First-principles data

Within MACE-MPA-0 (machine-learned potential), the neutral point defect Oᵢ in Ta₈Zn in I4/mmm (supercell of 27 atoms, under zinc-rich conditions) is found to have a ΔEf of -2.8 eV. The neutral point defect Pt_Zn in PtPd₉Zn₂ in P4/mmm (48 atoms per supercell, pure elements as reference) was studied in PET-OMAD-S (machine-learned potential), where its ΔEf equals 1.1 eV. The neutral point defect As_Hf in YHfCoAs₂ in P6₃mc (30 atoms per supercell, pure elements as reference) was studied in HSE06 hybrid DFT (remark: doubtful: it includes the strain energy of another functional's geometry), where its ΔEf equals 3.1 eV. The neutral point defect Vac_C in TiMoCN in P3 (36 atoms per supercell, pure elements as reference) was studied in optPBE-vdW (remark: doubtful: it includes the strain energy of another functional's geometry), where its ΔEf equals -0.4 eV. The neutral point defect Vac_Ga in MgGa₃ in Pm3̄m (supercell of 32 atoms, under gallium-rich conditions) was studied in r2SCAN meta-GGA, where its ΔEf equals 0.2 eV. The neutral point defect Pd_Ir in IrPd₃ in I4/mmm (supercell of 32 atoms, under iridium-rich conditions) was studied in HSE06 hybrid DFT (remark: doubtful: it includes the strain energy of another functional's geometry), where its ΔEf equals -1.1 eV. The neutral point defect Au_Cu in LaAuCu₄ in F4̄3m (24 atoms per supercell, pure elements as reference) was studied in WC (remark: doubtful: it includes the strain energy of another functional's geometry), where its ΔEf equals -0.5 eV. Within HSE06 hybrid DFT, the neutral point defect Vac_Sc in ScPd₅Te in P4/mmm (28 atoms per supercell, pure elements as reference) (remark: doubtful: it includes the strain energy of another functional's geometry) is found to have a ΔEf of 4.5 eV. A neutral Cu-on-Sb antisite in EuCuSb in P63/mmc (24-atom cell, from the pure elements) was studied in HSE06 hybrid DFT (remark: doubtful: it includes the strain energy of another functional's geometry), where its ΔEf equals 3.0 eV. Within N12, the neutral point defect Vac_F in AgCuF₆ in P312 (24 atoms per supercell, pure elements as reference) (remark: doubtful: it includes the strain energy of another functional's geometry) is found to have a ΔEf of 1.1 eV. Within WC, the neutral point defect Ti_Al (6-fold site) in Ti₃Al₃Si₂C₄ in P3̄m1 (48 atoms per supercell, pure elements as reference) (remark: doubtful: it includes the strain energy of another functional's geometry) is found to have a ΔEf of -2.7 eV. The neutral point defect Al_P (next to 4 Al) in ordered Ga₀.₂₅Al₀.₇₅P₀.₅As₀.₅ in P3m1 (32 atoms per supercell, pure elements as reference) was studied in PET-OMat-S (machine-learned potential), where its ΔEf equals 3.8 eV.